Calculated properties

Within r²SCAN+rVV10, NH2/anatase-TiO2(001), clean surface (not dissociated, surface concentration 0.78E14 cm-2) (remark: the real surface's reconstruction is left out; the surface is metastable, as it has a lower form; a bond of the surface opens) is found to have a shortest bond from adsorbate N to surface Ti of 2.08 angstrom and a largest-magnitude change in N-H bond length on adsorption (signed) of -0.011 angstrom.
Within LAK on r²SCAN geometries, a Zn atom (bonded to 4 O; 3.75 Å from the defect) at an O vacancy holding one H (charge +1; as H on metal; the missing O was bonded to 3 In and 2 Zn; nearest metals Zn at 1.9 Å, In at 2.1 Å, In at 2.5 Å, In at 2.7 Å and Zn at 2.7 Å) in In-Zn-O in the amorphous phase (In:Zn at. ratio 1:2) (remark: such values missed their lab check; a learned potential made the glass) is found to have a zinc-67 quadrupolar coupling C_Q of 23.4 MHz.
Within B3LYP-D4/C-PCM with no outer waters, the [Mn(C5H7O2)(OH)(H2O)2] species in an aqueous medium (distorted trigonal bipyramidal, sextet, ligand bound by 2 carbonyl O; ligand, in any protonation state: acetylacetonate) is found to have an O–H bond length for the most positively charged H of 0.971 angstrom, a zero-point energy of 446.3 kJ mol⁻¹ and a coordination number of Mn of 5.
Within r²SCAN on HSE06 geometries, Bi on Ga's site in β-Ga2O3 (C2/m) (charge +1, spin 1/2, on the Ga site with 6 O at a mean 2.00 Å, about Cs symmetry, nucleus: O with 2 Ga at 1.86 to 1.97 Å and 1 Bi at 2.14 Å, 2.14 Å from the atom with the most spin, mean of 2 alike) (remark: in a test radical the isotropic part was over 25% off the all-electron value) is found to have a ¹⁷O isotropic hyperfine coupling constant of -70.2 MHz and a ¹⁷O dipolar hyperfine coupling T (A∥ = a_iso + 2T) of -25.5 MHz.
Within ωB97M-V/SMD//B3LYP-D4, the aqueous cleavage of the Si-O bond of Si(CH3)2(OH)-OSiH3 (a cluster model of a low-k organosilicate) by HO2⁻ (keeping its O-O bond) (3 further explicit waters, etchant at 1 mol/L, associative path) (remark: this method missed its lab check) is found to have a free energy of the pre-reaction complex with respect to the isolated reactants at 25 °C of -3.1 kJ mol⁻¹, a Gibbs free energy of the first transition state (Si-O bond formation) relative to the separated reactants at 25 °C of 39.5 kJ mol⁻¹, a ΔG(separated reactants → intermediate adduct) at 25 °C of 32.8 kJ mol⁻¹, a G(TS2) − G(separated reactants) for the Si–O bond-breaking step at 25 °C of 53.4 kJ mol⁻¹ and a free energy of the product complex with respect to the isolated reactants at 25 °C of 9.4 kJ mol⁻¹.
An N atom (bonded to H and 2 C) of intact adsorbed pyrrole on bare Ge(100) in the p(2×2) buckled-dimer reconstruction (adsorbate coverage of 0.78 per nm²) was studied in r²SCAN ΔSCF on r²SCAN+rVV10 geometries (remark: less sure, as electrons probably drifted into a level that the hole pulls down), where its N 1s core-level binding energy (CLBE, from the surface's pre-adsorption vacuum level, aligned to one measured peak) equals 405.47 eV.
Within PBEsol, (Li, Zr)-codoped w-GaN with Li on 8.33% and Zr on 16.7% of cation sites (unstressed single-domain crystal, disorder represented by a single Ga36Zr8Li4N48 quasirandom cell) (remark: the same calculation in r2SCAN+rVV10 missed its lab check) is found to have a d33 of 11.1 pm/V, a d31 of -4.0 pm/V, a d15 of -4.3 pm/V and an effective piezoelectric coefficient d33,f of a clamped film along c of 7.65 pm/V.
An In atom (bonded to 5 O; 3.93 Å from the defect) at an O vacancy (charge +2; the missing O was bonded to 2 In and 2 Zn; nearest metals Zn at 2.0 Å, In at 2.2 Å, Zn at 2.3 Å, In at 2.4 Å and In at 3.6 Å) in In-Zn-O in the amorphous phase (In:Zn at. ratio 2:1) was studied in LAK on r²SCAN geometries (remark: such values missed their lab check, which had only other elements; a learned potential made the glass; includes a lasting rearrangement of the glass), where its C_Q (e²qQ/h) of ¹¹⁵In equals 164 MHz.
Within r2SCAN, interstitial O in amorphous In-Ga-Zn oxide (In:Ga:Zn = 10:1:1) (remark: a learned potential made the glass; not checked against measurements, and a related check on crystals missed) is found to have a standard deviation among sites of the thermodynamic charge transition level (0/-2) of 0.19 eV.
A Pt interstitial (Pt(i)) in beta-Si3N4 (P63/m, #176) (neutral charge state) was studied in PBEsol, where its interatomic separation r(Pt-N) for the 3 N atoms closest to Pt equals 2.36 angstrom and its stretching force constant between platinum and each of its 3 nearest nitrogen atoms equals 1.5 eV/Å².
Cl adatom on the Al-terminated (100) surface of NiAl was studied in optB88-vdW//rev-vdW-DF2 (remark: the same calculation in rev-vdW-DF2 missed its lab check on binding energies), where its free energy of adsorption with harmonic vibrational contributions at 200 °C and 10 Pa equals -3.33 eV, its free energy of adsorption with harmonic vibrational contributions at 300 °C and 10 Pa equals -3.12 eV and its free energy of adsorption with harmonic vibrational contributions at 400 °C and 10 Pa equals -2.92 eV.
An O atom (bonded to 2 In, 1 Ga and 1 Zn; 2.93 Å from the defect) at an O vacancy (charge +2; the missing O was bonded to 2 In and 2 Zn; nearest metals Zn at 2.3 Å, In at 2.3 Å, In at 2.3 Å, Zn at 2.8 Å and Zn at 3.2 Å) in amorphous multicomponent oxide with In, Ga and Zn cations in a mole ratio of 1:1:2 was studied in LAK on r²SCAN geometries (remark: such values missed their lab check; a learned potential made the glass), where its ¹⁷O quadrupole coupling C_Q (eQV_zz/h) equals -1.94 MHz.